First-principles data

| Crystal | System | Functional | Remark | Oxygen K-edge XAS onset (0.25 Mb cross-section threshold) [eV] | O K-edge XAS centroid (528–548 eV) [eV] | O K-edge XANES peak energy (peak 1 of 2) [eV] | Energy of the 2nd of 2 maxima in the oxygen K-edge X-ray absorption spectrum [eV] |
|---|---|---|---|---|---|---|---|
| a-Ga-Zn-O (cation ratio Ga:Zn = 1:1) | O atom (neighbours Zn at 1.95 Å (which has 4 O), Ga at 1.97 Å (4 O), Zn at 2.00 Å (4 O), Ga at 2.01 Å (4 O); 2.06 Å from the defect) at an O vacancy (charge +2; the missing O was bonded to 1 Ga and 2 Zn; nearest metals Ga at 1.8 Å, Zn at 2.1 Å, Zn at 2.2 Å, Ga at 3.2 Å and Zn at 3.5 Å), 1 eV broadening, energy scale calibrated to ZnO's measured peak | r²SCAN with half a core hole | such values missed their lab check; a learned potential made the glass | 533.11 | 538.79 | 534.8 | 536.9 |
| a-In–Ga–Zn–O with cation ratio In:Ga:Zn = 2:3:1 | mean spectrum of 8 random O atoms, defect-free, quenched sample 7, 1 eV broadening, energy scale calibrated to ZnO's measured peak | LAK with a full core hole on r²SCAN geometries | such values missed their lab check; a learned potential made the glass | 532.04 | 538.47 | 534.0 | 536.9 |
| a-InGaZnO4 cooled at a rate of 3 × 10¹² K/s | O atom (neighbours Zn at 1.89 Å (which has 5 O), Zn at 1.94 Å (4 O), Zn at 1.99 Å (5 O), Zn at 2.10 Å (5 O)), defect-free, quenched sample 5, 1 eV broadening, energy scale calibrated to ZnO's measured peak | r²SCAN with half a core hole | such values missed their lab check; a learned potential made the glass | 532.18 | 539.07 | 535.1 | 542.3 |